Q: What does r2SCAN give for AlCoMgGeO₆ [R3̄]?
A: The ΔE_f is -2.26 eV atom⁻¹.

Task: estimate the PBEsol+DMFT at 600 K with U = 4.1 eV, J = 0.6 eV and a fixed double counting, paramagnetic result for SnCr₂TiZrGe [Pmc2₁] (u: 4.1, j: 0.6, double counting: fixed, bands: pbesol, kelvin: 600).
Answer: energy gap from paramagnetic DMFT 0.0 eV, DMFT mass renormalization 1.97, γ_DMFT per f.u. 31.3 mJ/(mol K²), maximum persistent local magnetic moment along one axis in the paramagnetic state (DMFT) 1.37 Bohr magnetons and largest instantaneous local magnetic moment along one axis from DMFT 2.47 Bohr magnetons

Task: estimate the G₀W₀@HSE06 with spin-orbit coupling result for BeGeSb2 [I-42d].
Answer: E_inv (G0W0, negative for inverted bands) 0.97 eV and energy margin of the class assignment at the G0W0 level 0.97 eV

Q: What does r2SCAN give for V-phase AlSc₂Si₂?
A: The volume per atom is 17.3 Å³/atom.